Cl₂ adsorbed on fluorinated monoclinic HfO₂(001) with 7.6 bridging F per nm², molecular adsorbate, areal density 0.95 nm⁻² by rev-vdW-DF2//r2SCAN+rVV10 (remark: not checked against measurements; one of several forms of this termination; the surface is metastable, as it has a lower form) → adsorption energy, negative when adsorption is favourable -0.53 eV
RuCp2 adsorbed on bare GaAs(110), molecular adsorbate, areal density 0.74 nm⁻² by HSE06-D3//r2SCAN+rVV10 (remark: the same calculation in r2SCAN+rVV10 missed its lab check) → adsorption energy, negative when adsorption is favourable -0.82 eV